DFT results

compound	space group	method	remark	energy relative to the composition-weighted average of Ni4GeSi3 and Pt4GeSi3 in their Pm forms [meV per atom]
NiPt3GeSi3	Pm	optB88-vdW	doubtful: it includes the strain energy of another functional's geometry	-1.132